Simulation summary

Formula; Case; Functional; Shortest H···H distance between the molecule and an inhibitor [angstrom]; Height of the precursor Ru atom above the topmost heavy atom of the undisturbed layer [angstrom]; Bader charge of the adsorbate [e]
clean (0001) facet of Ru; "(benzene)(1,3-cyclohexadiene)ruthenium adsorbed on a full inhibitor layer of butanethiol (bound by BuSH → C4H9S* + ½ H2; 5.7 per nm²), less one molecule per cell,, 1.57 nm² supercell"; r²SCAN+rVV10; 2.15; 1.6; 0.01